Calculated properties

| compound | symmetry | case | theory | remark | result |
|---|---|---|---|---|---|
| CSe2 | Pa-3 | at 1 GPa | PET-OMat-S+D3(BJ) (machine-learned potential) | - | mean atomic volume 26.8 Å3/atom |
| Hf2SnSe4Te2 | C2/m | - | HSE06+D3(BJ) | doubtful: it includes the strain energy of another functional's geometry | formation energy per atom -0.93 eV atom⁻¹ |
| C6H6AlIO2 | #2 | under an applied pressure of 2 GPa | AK13 | doubtful | directional harmonic mean hole mass ⟨1/mh*⟩⁻¹ 3.018 m0 |
| Hf4CoCu3 | #25 | - | PBEsol | - | D(E) averaged from about 0.2 eV below to about 0.2 eV above EF 0.928 states/eV per atom |